Simulation summary

Compound & System & Theory & Remark & Result \\
\hline
amorphous HfO$_2$ with 6.7×10¹⁴ OH/cm² & reaction [C2H5O]* + HfCl4 → Cl* + [C2H5O]HfCl3 at a full inhibitor layer of ethanol (bound by EtOH + OH* → C2H5O* + H2O; 5.9 per nm²), 10 Pa gas pressure, 1.19 nm² cell & transition-state theory on r2SCAN+rVV10 & not checked against measurements; in the adsorbed product the ligand only bridges to the surface; one patch of a glass that a learned potential made; with estimated vibrations & Arrhenius-form activation energy for release of the gaseous product from the surface at 250 °C 0.93 eV; log10 of the pre-exponential factor for product desorption in s⁻¹ at 250 °C 20.0; log10(k$_{des}$/s⁻¹) of the gaseous product at 250 °C 11.0 \\
a-Si$_3$N$_4$ with 4.3 NH$_2$/nm² and 4.3 NH/nm² & reaction N-H* + BCl3 → N-BCl2* + HCl, 10 Pa gas pressure, 1.16 nm² cell & transition-state theory on HSE06-D3(BJ)//r2SCAN+rVV10 & not checked against measurements; its edge-sharing tetrahedra may be unusually reactive; one patch of a glass that a learned potential made; the adsorbed by-product has given its proton to another atom; the slab has a lower form & Arrhenius-form activation energy for release of the gaseous product from the surface at 250 °C 0.79 eV; log10(k$_{des}$/s⁻¹) of the gaseous product at 250 °C 8.6 \\
amorphous Al2O3 with 7.2 OH per nm² & reaction O-H* + InCp → O-In* + CpH (InCp = (cyclopentadienyl)indium), 1.11 nm² cell, gas at 10 Pa & transition-state theory on optB88-vdW//r2SCAN+rVV10 & not checked against measurements; one patch of a glass that a learned potential made; the slab has a lower form & Arrhenius-form activation energy for release of the gaseous product from the surface at 250 °C 0.46 eV; log10(k$_{des}$/s⁻¹) of the gaseous product at 250 °C 11.9 \\
amorphous SiO$_2$ with 4.1×10¹⁴ OH/cm² & reaction [C5H9O2]* + Ru(tmm)(CO)3 → [C5H9O2]Ru(tmm)(CO)2* + CO (Ru(tmm)(CO)3 = tricarbonyl(trimethylenemethane)ruthenium) at a full inhibitor layer of pivalic acid (bound by tBuCOOH + OH* → C5H9O2* + H2O; 2.8 per nm²), less one molecule per cell,, 10 Pa gas pressure, 1.45 nm² cell & transition-state theory on r2SCAN+rVV10 & not checked against measurements; one patch of a glass that a learned potential made; the slab has a lower form; with estimated vibrations & Arrhenius-form activation energy for release of the gaseous product from the surface at 250 °C 0.22 eV; log10 of the pre-exponential factor for product desorption in s⁻¹ at 250 °C 15.1; log10(k$_{des}$/s⁻¹) of the gaseous product at 250 °C 13.0 \\
amorphous Ta$_2$O$_5$ with 4.7×10¹⁴ OH/cm² & reaction O-H* + Hf(NMe2)4 → O-Hf(NMe2)3* + HNMe2 (Hf(NMe2)4 = tetrakis(dimethylamido)hafnium) at a full inhibitor layer of trimethoxy(propyl)silane (bound by Si(nPr)(OMe)3 + H* → SiC5H13O2* + CH4O; 1.6 per nm²), less one molecule per cell,, 10 Pa gas pressure, 1.27 nm² cell & transition-state theory on optB88-vdW//r2SCAN+rVV10 & not checked against measurements; one patch of a glass that a learned potential made; the slab has a lower form; with estimated vibrations & Arrhenius-form activation energy for release of the gaseous product from the surface at 250 °C 0.76 eV; log10(k$_{des}$/s⁻¹) of the gaseous product at 250 °C 11.0 \\
amorphous TiO$_2$ with 4.1×10¹⁴ OH/cm² & reaction O-H* + HfCp2Me2 → O-Hf(C5H5)2Me* + CH4 (HfCp2Me2 = bis(cyclopentadienyl)dimethylhafnium), 10 Pa gas pressure, 1.46 nm² cell & transition-state theory on rev-vdW-DF2//r2SCAN+rVV10 & not checked against measurements; one patch of a glass that a learned potential made & Arrhenius-form activation energy for release of the gaseous product from the surface at 250 °C 0.12 eV; log10(k$_{des}$/s⁻¹) of the gaseous product at 250 °C 11.8 \\
disordered RuO$_2$ adlayer on Ru(0001) with surface OH coverage of 3.8 per nm² (model of native RuOx on Ru) & reaction O-H* + Hf(NMe2)4 → O-Hf(NMe2)3* + HNMe2 (Hf(NMe2)4 = tetrakis(dimethylamido)hafnium), 10 Pa gas pressure, 1.57 nm² cell & transition-state theory on r2SCAN+rVV10 & not checked against measurements; one patch of a glass that a learned potential made & Arrhenius-form activation energy for release of the gaseous product from the surface at 250 °C 0.75 eV; log10 of the pre-exponential factor for product desorption in s⁻¹ at 250 °C 18.7; log10(k$_{des}$/s⁻¹) of the gaseous product at 250 °C 11.4 \\
hydroxylated m-ZrO$_2$(-111) with 4.5 bridging OH/nm² & reaction C2H3O2* + H2 → AcOH + H* at a full inhibitor layer of acetic acid (bound by AcOH + OH* → C2H3O2* + H2O; 4.5 per nm²), 10 Pa gas pressure, 1.33 nm² cell & transition-state theory on rev-vdW-DF2//r2SCAN+rVV10 & r2SCAN+rVV10 missed its lab check on layers' densities and losses; with estimated vibrations & Arrhenius-form activation energy for release of the gaseous product from the surface at 250 °C 1.19 eV; log10(k$_{des}$/s⁻¹) of the gaseous product at 250 °C 6.2 \\
hydroxylated rutile SnO2(110), with 4.7 terminal OH and 4.7 bridging OH per nm² & reaction O-H* + SiMe3(NMe2) → O-SiMe3* + HNMe2 (SiMe3(NMe2) = (dimethylamino)trimethylsilane), 10 Pa gas pressure, 1.29 nm² cell & transition-state theory on optB88-vdW//r2SCAN+rVV10 & not checked against measurements; a lower, reacted state exists; sensitive to the slab's thickness & Arrhenius-form activation energy for release of the gaseous product from the surface at 250 °C 0.52 eV; log10(k$_{des}$/s⁻¹) of the gaseous product at 250 °C 11.0 \\
amorphous Si$_2$N$_2$O (1.7 NH$_2$/nm², 3.4 OH/nm², 3.4 NH/nm²) & reaction O-H* + MoCl5 → O-MoCl4* + HCl at a full inhibitor layer of (dimethylamino)trimethylsilane (bound by SiMe3(NMe2) + H* → SiC3H9* + C2H7N; 2.5 per nm²), less one molecule per cell,, 10 Pa gas pressure, 1.18 nm² cell & transition-state theory on HSE06-D3(BJ)//r2SCAN+rVV10 & not checked against measurements; its edge-sharing tetrahedra may be unusually reactive; one patch of a glass that a learned potential made; the slab has a lower form; with estimated vibrations & Arrhenius-form activation energy for release of the gaseous product from the surface at 400 °C 0.33 eV; log10(k$_{des}$/s⁻¹) of the gaseous product at 400 °C 10.4 \\
4H-SiC(0001) with 1 ML of OH (one atop each surface Si) & reaction O-H* + HfCl4 → O-HfCl3* + HCl, 10 Pa gas pressure, 0.98 nm² cell & transition-state theory on HSE06-D3(BJ)//r2SCAN+rVV10 & not checked against measurements; on the hexagonally stacked one of this polytype's two terraces; with estimated vibrations & Arrhenius-form activation energy for release of the gaseous product from the surface at 250 °C 0.31 eV; log10(k$_{des}$/s⁻¹) of the gaseous product at 250 °C 11.6 \\
pristine (100) surface of TiN & reaction [C2H3O2]* + Ru(C6H6)(chd) → [C2H3O2]Ru(C6H6)* + chd (Ru(C6H6)(chd) = (benzene)(1,3-cyclohexadiene)ruthenium) at a full inhibitor layer of acetic acid (bound by AcOH → C2H3O2* + ½ H2; 5.6 per nm²), 10 Pa gas pressure, 1.78 nm² cell & transition-state theory on optB88-vdW//r2SCAN+rVV10 & not checked against measurements; a spectator ligand has slipped on or left its metal; with estimated vibrations & Arrhenius-form activation energy for release of the gaseous product from the surface at 250 °C 0.57 eV; log10(k$_{des}$/s⁻¹) of the gaseous product at 250 °C 10.3 \\